Nb6AgHg3 in Amm2; r2SCAN; Hg–neighbour distance averaged over the 14 closest atoms: 3.143 Å